Simulation summary

GGA-PBEsol gives the (10-10) surface of S1 Ti1 (space group #194) (t_film = 11.1 Å) a DOS near E_F (about ±0.2 eV) of 0.830 states/eV per atom.
r²SCAN predicts that the (110) surface of TiVGe4 (space group F222) (6.4 Å film) has a DOS near E_F (about ±0.2 eV) of 0.538 states/eV per atom.
GGA-PBE predicts that the (100) surface of rutile MoO2 (space group P42/mnm) (4.7 Å film) (remark: doubtful: the cells may be in different spin or electronic states, so their differences needn't come from the stated change) has a DOS near E_F (about ±0.2 eV) of 0.715 states/eV per atom, a spin polarization near the Fermi level of -4.37 % and a maximum site-projected spin moment of 1.292 μB.
GGA-PBE predicts that the (010) surface of CrB-type ZrNi (t_film = 5.0 Å) has a DOS near E_F (about ±0.2 eV) of 1.003 states/eV per atom.
GGA-PBE gives a (010) film of Mo1 Ti1 (~12 Å thick ({110} of the parent cubic lattice), outermost Ti replaced by Al) a DOS near E_F (about ±0.2 eV) of 0.959 states/eV per atom.
GGA-PBE gives the (010) surface of In4 Sn1 (space group #12) (t_film = 5.3 Å) a DOS near E_F (about ±0.2 eV) of 0.518 states/eV per atom.
GGA-PBEsol predicts that the (010) surface of Ti1 W1 (space group #65) (t_film = 11.3 Å) has a DOS near E_F (about ±0.2 eV) of 1.378 states/eV per atom.
r²SCAN predicts that C5 Hf1 Ta2 V2 (space group #71) has a DOS near E_F (about ±0.2 eV) of 0.349 states/eV per atom.
GGA-PBE predicts that WVO4 (space group Cmmm) has a DOS near E_F (about ±0.2 eV) of 0.454 states/eV per atom, a spin polarization near the Fermi level of 57.00 % and a maximum site-projected spin moment of 1.348 μB.
GGA-PBEsol gives CrB4 (space group Immm) a DOS near E_F (about ±0.2 eV) of 0.101 states/eV per atom.
r²SCAN predicts that the (110) surface of Ga1 Sn1 Te2 (space group #123) (t_film = 9.1 Å) has a DOS near E_F (about ±0.2 eV) of 0.361 states/eV per atom.
r²SCAN predicts that a (010) film of Ga (ca. 12 Å thick, outermost gallium exchanged for mercury) has a DOS near E_F (about ±0.2 eV) of 0.530 states/eV per atom.